compound; case; theory; remark; Zn 2p chemical shift in binding energy, referenced to the average of all Zn sites in the defect-free film [eV]
amorphous InGaZnO4 of low density (4.75 g/cm³); "Zn atom (with a share of the trapped electrons; neighbours O at 1.96, 1.98 and 2.12 Å; nearest metal In at 2.58 Å; 1.74 Å from the defect) at an O vacancy (charge 0; the missing O was bonded to 1 In, 1 Ga and 1 Zn; nearest metals In at 1.5 Å, Zn at 1.7 Å, Ga at 2.7 Å, Zn at 2.9 Å and Zn at 3.5 Å)"; r²SCAN ΔSCF; "not checked against measurements; a learned potential made the glass; includes a lasting rearrangement of the glass"; -0.74
a-InGaZnO (In:Ga:Zn = 1:1:4); "Zn atom (with a share of the trapped electrons; neighbours O at 1.97, 2.09 and 2.11 Å; nearest metal Zn at 2.42 Å; 1.53 Å from the defect) at an O vacancy holding one H (charge -1; as H on metal; the missing O was bonded to 4 Zn; nearest metals Zn at 1.5 Å, Zn at 1.7 Å, In at 2.1 Å, Zn at 2.7 Å and Zn at 3.3 Å)"; HSE06 ΔSCF on r²SCAN geometries; "not checked against measurements; a learned potential made the glass; it may ionize in a larger cell; metals trap two of the electrons, and in HSE06 such forms are almost never as stable as charge +1; without the cell's charged background, about 0.2 eV higher per unit of positive charge"; -0.37
amorphous In-Ga-Zn oxide (In:Ga:Zn = 5:1:3); "Zn atom (neighbours O at 1.89, 1.94, 1.99 and 2.02 Å; nearest metal Ga at 3.05 Å; 3.98 Å from the defect) at an O vacancy (charge +2; the missing O was bonded to 3 In and 1 Zn; nearest metals Zn at 2.1 Å, In at 2.5 Å, In at 2.8 Å, In at 2.9 Å and Zn at 3.2 Å)"; LAK ΔSCF on r²SCAN geometries; "not checked against measurements; a learned potential made the glass; includes a lasting rearrangement of the glass; without the cell's charged background, about 0.2 eV higher per unit of positive charge"; -0.15
a-InGaZnO (In:Ga:Zn = 2:1:1); "Zn atom (neighbours O at 1.90, 1.91 and 2.02 Å; H at 1.70 Å; nearest metal In at 2.97 Å; 1.7 Å from the defect) at an O vacancy holding one H (charge +1; as H on metal; the missing O was bonded to 3 In and 1 Zn; nearest metals Zn at 1.9 Å, In at 2.2 Å, In at 2.4 Å, In at 2.6 Å and In at 3.5 Å)"; HSE06 ΔSCF on r²SCAN geometries; "not checked against measurements; a learned potential made the glass; without the cell's charged background, about 0.2 eV higher per unit of positive charge"; 0.42